Within r²SCAN, monoclinic GeSi<sub>2</sub>N<sub>4</sub> (P2<sub>1</sub>/m) is found to have a formation energy from the elements of -0.90 eV per atom.
Within r²SCAN, tetragonal NaIr<sub>5</sub>P<sub>3</sub> (P4/nmm) is found to have a formation energy from the elements of -0.51 eV per atom.
Within r²SCAN, trigonal Sn<sub>5</sub>As<sub>6</sub> (P-3m1) (no spin) is found to have a formation energy from the elements of 0.03 eV per atom.
triclinic MgZn<sub>3</sub>AlAsS<sub>4</sub> (P1) was studied in r²SCAN, where its formation energy from the elements equals -1.03 eV per atom.
Within r²SCAN, LaNb7O19 (P321) is found to have a formation energy from the elements of -3.01 eV per atom.
Within r²SCAN+U, orthorhombic Cu<sub>2</sub>Fe<sub>2</sub>Mo<sub>3</sub>O<sub>12</sub> (Pbcn) is found to have a formation energy from the elements of -1.63 eV per atom.
orthorhombic W<sub>6</sub>MoReSi<sub>16</sub> (Pmma) was studied in r²SCAN, where its formation energy from the elements equals -0.33 eV per atom.
Within r²SCAN, IrCu (R-3m) is found to have a formation energy from the elements of 0.07 eV per atom.
Within r²SCAN, tetragonal CaSm<sub>2</sub>Gd<sub>5</sub>N<sub>8</sub> (I4/mmm) is found to have a formation energy from the elements of -1.63 eV per atom.
Within r²SCAN, tetragonal Fe<sub>4</sub>AlSi<sub>3</sub> (P4/mmm) is found to have a formation energy from the elements of -0.28 eV per atom.
Within vdW-DF-cx, trigonal Li<sub>2</sub>SrBi<sub>3</sub>TcO<sub>13</sub> (P-3) is found to have a formation energy from the elements of -1.47 eV per atom.
Within r²SCAN, WRe (Cmme) is found to have a formation energy from the elements of 0.12 eV per atom.